Crystal, Symmetry, Method, Net magnetic moment [μB/atom]
MnAu6Li, C2/m, WC, 0.6